First-principles data

| Crystal | Space group | Functional | Atomic volume [Å³/atom] |
|---|---|---|---|
| GaCu3Pt4 | I4/mmm | r2SCAN | 13.7 |
| NpBi2Li3Se6 | C2/m | r2SCAN | 24.5 |
| Sn3Pt2RhY3 | P-62m | r2SCAN | 21.4 |
| V3MgI8 | C2/m | r2SCAN+U+rVV10 | 33.1 |